Simulation summary

ScInLa<sub>2</sub>Se<sub>6</sub> (Pm) by PBEsol -> enthalpy of formation -1.47 eV per atom